- ZnCN2 [No. 122]: HSE06 hybrid DFT calculated minimum vertical band gap 5.274 eV
- AlLaO3 [No. 148]: optPBE-vdW calculated bandgap 4.01 eV; vs observed: AlLaO3 (perovskite, R-3c): band gap = 5.6 eV